formula; symmetry; experiment; theory; result
MgAl3GeN5; Pmn21; -; r2SCAN; "high-frequency dielectric constant ε∞ 4.37; minimum optical phonon frequency at q = 0 64 cm-1; max. Gamma-point phonon frequency (incl. LO/TO splitting) 890 cm-1"
Sr5As2O2; Ima2; -; r2SCANh; "high-frequency dielectric constant ε∞ 5.57; minimum optical phonon frequency at q = 0 52 cm-1; max. Gamma-point phonon frequency (incl. LO/TO splitting) 445 cm-1"
Li8Al6Ti6TaNb9O50; P1; -; r2SCAN; "high-frequency dielectric constant ε∞ 4.57; frequency of the lowest-lying optical mode 13 cm-1; max. Gamma-point phonon frequency (incl. LO/TO splitting) 1057 cm-1; maximum principal-axis Born charge Z* for Nb 9.59 e; maximum refractive index n over all polarization directions 2.15"
Ti2PoO6; C2; -; HSE06; "high-frequency dielectric constant ε∞ 5.50; minimum optical phonon frequency at q = 0 86 cm-1; max. Gamma-point phonon frequency (incl. LO/TO splitting) 803 cm-1"
In3Sn3ReSi2O9; R3m; -; r2SCANh; "high-frequency dielectric constant ε∞ 5.50; minimum optical phonon frequency at q = 0 33 cm-1; max. Gamma-point phonon frequency (incl. LO/TO splitting) 904 cm-1"
BaSr3Mn4O12; P-6m2; -; HSE06, on the structure from r2SCAN+U; high-frequency dielectric constant ε∞ 5.35
CuBeF4; P21/c; -; HSE06, on the structure from r2SCAN+U+rVV10; high-frequency dielectric constant ε∞ 2.10
LiGaTi2O6; R3; -; r2SCANh; "high-frequency dielectric constant ε∞ 4.83; minimum optical phonon frequency at q = 0 200 cm-1; max. Gamma-point phonon frequency (incl. LO/TO splitting) 849 cm-1"
Gd2CuMnO6; P21/m; -; HSE06, on the structure from r2SCAN+U; high-frequency dielectric constant ε∞ 5.54
Al2O3 (aluminum(III) oxide); Cm; Al2O3 (phase not stated): electronic permittivity = 3.13 (square of refractive index); r2SCAN; "high-frequency dielectric constant ε∞ 2.85; minimum optical phonon frequency at q = 0 48 cm-1; max. Gamma-point phonon frequency (incl. LO/TO splitting) 994 cm-1"
Ca3HgTi4O12; P42mc; -; r2SCANh; "high-frequency dielectric constant ε∞ 5.59; minimum optical phonon frequency at q = 0 -129 cm-1; max. Gamma-point phonon frequency (incl. LO/TO splitting) 827 cm-1"
ordered Sc0.25Ga0.75N; Cm; -; r2SCAN; "high-frequency dielectric constant ε∞ 5.78; minimum optical phonon frequency at q = 0 140 cm-1; max. Gamma-point phonon frequency (incl. LO/TO splitting) 737 cm-1; mean polar phonon frequency 515 cm-1"
monoclinic magnesium wolframate; -; -; r2SCANh; "high-frequency dielectric constant ε∞ 3.95; minimum optical phonon frequency at q = 0 99 cm-1; max. Gamma-point phonon frequency (incl. LO/TO splitting) 942 cm-1"
Ca4Ta6O19; I23; -; HSE06; "high-frequency dielectric constant ε∞ 3.80; minimum optical phonon frequency at q = 0 35 cm-1; max. Gamma-point phonon frequency (incl. LO/TO splitting) 841 cm-1"
BeGaAsTe; Pna21; -; r2SCAN; high-frequency dielectric constant ε∞ 9.05
ZnAlON; Pca21; -; r2SCANh; "high-frequency dielectric constant ε∞ 3.93; minimum optical phonon frequency at q = 0 129 cm-1; max. Gamma-point phonon frequency (incl. LO/TO splitting) 861 cm-1"
MgAl4Te7; P1; -; HSEsol; "high-frequency dielectric constant ε∞ 7.16; minimum optical phonon frequency at q = 0 48 cm-1; max. Gamma-point phonon frequency (incl. LO/TO splitting) 376 cm-1"
rhombohedral barium metatitanate; R3m; BaTiO3 (P4mm): electronic permittivity = 5.8 (square of refractive index); r2SCANh; "high-frequency dielectric constant ε∞ 4.94; minimum optical phonon frequency at q = 0 174 cm-1; max. Gamma-point phonon frequency (incl. LO/TO splitting) 723 cm-1"
CaMoO3; Pnma; -; HSE06, on the structure from r2SCAN+U; high-frequency dielectric constant ε∞ 6.62
Ba3HfNb4O15; P4bm; -; r2SCAN; "high-frequency dielectric constant ε∞ 4.93; minimum optical phonon frequency at q = 0 15 cm-1; max. Gamma-point phonon frequency (incl. LO/TO splitting) 881 cm-1; mean polar phonon frequency 16 cm-1"
TlLaO2; R-3m; -; r2SCANh; "high-frequency dielectric constant ε∞ 5.59; minimum optical phonon frequency at q = 0 -48 cm-1; max. Gamma-point phonon frequency (incl. LO/TO splitting) 439 cm-1"
Rb2As3; Fmmm; -; r2SCAN; high-frequency dielectric constant ε∞ 5.22
Cu2MnTi2O8; Pmn21; -; HSE06, on the structure from r2SCAN+U; high-frequency dielectric constant ε∞ 5.45
ordered ZnI1.5Br1.5; C2; -; r2SCANh; "high-frequency dielectric constant ε∞ 3.83; minimum optical phonon frequency at q = 0 33 cm-1; max. Gamma-point phonon frequency (incl. LO/TO splitting) 229 cm-1"
Hg8Mo3O13; P2/c; -; r2SCAN; high-frequency dielectric constant ε∞ 6.62
Ta2Mo2O11; C2/m; -; r2SCAN; "high-frequency dielectric constant ε∞ 4.77; minimum optical phonon frequency at q = 0 38 cm-1; max. Gamma-point phonon frequency (incl. LO/TO splitting) 1054 cm-1; mean polar phonon frequency 196 cm-1"
BeAl3As3Se; Pmn21; -; HSEsol; "high-frequency dielectric constant ε∞ 7.67; minimum optical phonon frequency at q = 0 77 cm-1; max. Gamma-point phonon frequency (incl. LO/TO splitting) 543 cm-1"
Bi2Ti2O7 (bismuth pyrotitanate); Ima2; -; r2SCANh; "high-frequency dielectric constant ε∞ 5.90; minimum optical phonon frequency at q = 0 40 cm-1; max. Gamma-point phonon frequency (incl. LO/TO splitting) 795 cm-1"
Sc4TaNb3O16; Pmm2; -; PBEsol; "high-frequency dielectric constant ε∞ 5.64; minimum optical phonon frequency at q = 0 57 cm-1; max. Gamma-point phonon frequency (incl. LO/TO splitting) 817 cm-1; mean polar phonon frequency 121 cm-1"
brownmillerite C2A; -; -; r2SCAN; "high-frequency dielectric constant ε∞ 3.21; frequency of the lowest-lying optical mode 161 cm-1; max. Gamma-point phonon frequency (incl. LO/TO splitting) 900 cm-1; Pekar factor 1/ε∞ − 1/ε_0 0.225"
LiNbMoO6; Pbcn; -; r2SCANh; "high-frequency dielectric constant ε∞ 4.56; minimum optical phonon frequency at q = 0 -69 cm-1; max. Gamma-point phonon frequency (incl. LO/TO splitting) 996 cm-1"
cubic double perovskite Ba2ScTaO6; -; -; r2SCAN; "high-frequency dielectric constant ε∞ 4.55; minimum optical phonon frequency at q = 0 112 cm-1; max. Gamma-point phonon frequency (incl. LO/TO splitting) 812 cm-1; mean polar phonon frequency 176 cm-1; minimum principal static dielectric constant εs,min 38.4"